First-principles data

GW (G0W0 from PBE) run on HfZrS₄ in P2/m, No. 10, biaxially strained by -1% in the (100) plane finished: computed smallest direct gap = 1.698 eV
r²SCAN run on SnO2 in Fddd finished: lattice constant a = 5.665 Å, lattice constant b = 11.30 Å, lattice constant c = 17.22 Å, density = 3.631 g/cm³, mean distance to the nearest neighbour = 1.925 Å, shortest distance from Sn to another atom = 1.916 Å [experiment: SnO2 (P42/mnm): density 6.95 g/cm³ (298 K)]